[the Boltzmann equation for a metal (on r2SCAN's electron-phonon coupling, with PBEsol's spin-orbit correction)] In₂Pd₈Te in No. 123: electron MFP at room temperature (r²SCAN, incl. SOC correction if any) = 15.4 nm, phonon-limited electrical resistivity at room temperature = 23.22 micro-ohm cm, electrical resistivity of a square nanowire 8 nm wide at room temperature (r2SCAN, with any SOC correction) = 61.4 micro-ohm cm, electron Drude lifetime τ_D at room temperature from r2SCAN, with spin–orbit correction if any = 22.9 fs, maximum-to-minimum directional resistivity ratio from r2SCAN with any spin-orbit coupling correction = 1.08, electrical resistivity due to phonon scattering at room temperature in the direction of highest conductivity (r²SCAN plus any spin-orbit coupling correction) = 22.02 micro-ohm cm
[phonons alone in r2SCAN, at 300 K] Ca3Pd2Zn9 in Immm: electron MFP at room temperature (r²SCAN, incl. SOC correction if any) = 6.6 nm, ρ_ph(300 K) from r2SCAN with any SOC correction = 22.99 micro-ohm cm
[phonons alone in r2SCAN, at 300 K] Ti₄N₅ in No. 87: electron MFP at room temperature (r²SCAN, incl. SOC correction if any) = 2.9 nm, phonon-limited electrical resistivity at room temperature = 78.27 micro-ohm cm
[phonons alone in r2SCAN, at 300 K] In₄NiLa in No. 63: electron MFP at room temperature (r²SCAN, incl. SOC correction if any) = 9.3 nm, ρ_ph(300 K) from r2SCAN with any SOC correction = 23.14 micro-ohm cm